## orthorhombic V₂LiCl₆ (#34)
DFT (r2SCAN) results
calculated band gap: 0.0 eV

## cubic KCs₂As (#216)
DFT (r2SCAN) results
net magnetic moment: 0.0 μB per atom

## triclinic Th₃Y₄O₁₂ (#2)
DFT (r2SCAN) results
volume: 15 Å³ per atom

## hexagonal LaAgO₂ (#194)
DFT (PBE) results
net magnetic moment: 0.0 μB per atom

## laffittite (HgAgAsS₃)
r2SCAN+rVV10 results
shear modulus: 17 GPa
Young's modulus: 44 GPa

## monoclinic Na₂GeSe₃ (#9)
r2SCAN+rVV10 results
density: 3.57 g/cm³
energy above competing phases: 56 meV/atom
cohesive energy: 3.24 eV/atom
experiment: Na2GeSe3 (monoclinic, second modification): density = 3.72 g/cm³ (X-ray density)

## trigonal Zr₂Lu₂BS₃ (#164)
DFT (PBE) results
density: 7.35 g/cm³
energy above competing phases: 1 meV/atom
cohesive energy: 6.04 eV/atom
states at Fermi level: 0.35 per eV per atom

## rhombohedral YKTe₂ (#166)
DD-r2SCANH with spin-orbit coupling results
calculated band gap: 2.1 eV